elpasolite YNaRb2F6 (space group Fm-3m)
functional: r²SCAN
E_f: -3.58 eV atom⁻¹

CaGeSe2 (space group Pmn21), at 300 K
functional: r²SCAN+rVV10
lattice thermal conductivity along the a axis within a single 100 nm grain: 2.0 W m-1 K-1
lattice thermal conductivity along the b axis within a single 100 nm grain: 0.72 W m-1 K-1
κL along c in a single 100 nm grain: 1.7 W m-1 K-1

Cs3Bi (space group Fm-3m)
functional: HSE06 + spin-orbit coupling
carrier concentration n = p in the undoped material at room temperature: 2.5e+14 cm^-3
carrier concentration n = p in the undoped material at 600 K: 1.4e+17 cm^-3
carrier concentration n = p in the undoped material at 900 K: 1.6e+18 cm^-3

CaGeWO6 (space group P-31c)
functional: r²SCAN
u_rms,∥c(Ca, 298 K): 0.079 Å
rms thermal displacement of Ca atoms normal to the c axis at 298 K: 0.100 Å
u_rms,∥c(Ge, 298 K): 0.087 Å
rms thermal displacement of Ge atoms normal to the c axis at 298 K: 0.069 Å
u_rms,∥c(W, 298 K): 0.104 Å
rms thermal displacement of W atoms normal to the c axis at 298 K: 0.066 Å